First-principles data

Ca2MgTeS2 [C2/c] by r²SCAN+D3(BJ)-ATM (remark: doubtful: it includes the strain energy of another functional's geometry) -> ΔH<sub>mix</sub> relative to Ca<sub>2</sub>MgS<sub>3</sub> (Immm) and Ca<sub>2</sub>MgTe<sub>3</sub> (Immm) 59.41 meV/atom